Calculated properties

With r2SCAN, we obtain for IrO4W (space group I41md) (remark: doubtful: the cell and its end members may not have kept one structure) a mixing energy relative to IrO2 and WO2 in the P42/mnm structure of -13.33 meV/atom.